Simulation summary

Within r2SCAN+D3(BJ), C4Cl3CoO4Ge in R3 (on the lattice of C4Cl3CoO4Si) is found to have a bulk modulus K of 10 GPa. Within r2SCAN+D3(BJ), W₃Si₂ in No. 127 is found to have a cell volume per atom of 14.1 Å³ per atom. Cs₂HAuI₆ in No. 139 was studied in r²SCAN, where its E_form equals -0.94 eV per atom. Within LDA, CoPdB₂ in No. 26 is found to have an E_form of -0.21 eV per atom. MgAg₂SnTe₃Se in No. 38 (Cm site ordering, fraction of unlike pairs = 42%) was studied in HSE (remark: doubtful: it includes the strain energy of another functional's geometry), where its ΔE relative to the Cm ordered structure (50% unlike pairs) equals 6.912 meV/atom. Cr2Mn3Al in P4/mmm (+1.5% biaxial strain in the (100) plane) was studied in LDA, where its calculated band gap equals 0.00 eV. Within r²SCAN, Pb₂MgMoO₆ in No. 12 is found to have a strong-absorption edge at α = 10 × 10⁴ cm⁻¹ of 2.508 eV, a reflectivity at 589 nm of 27.18 %, a RI at 589 nm of 3.178, an extinction coefficient κ (λ = 589 nm) of 0.006, a RI at 193 nm of 2.229 and an extinction coefficient κ (λ = 193 nm) of 1.269. TiIr₂Ga in No. 139 was studied in GGA-PBEsol (remark: without LO-TO splitting), where its highest-frequency Γ mode without LO–TO splitting equals 265 cm⁻¹.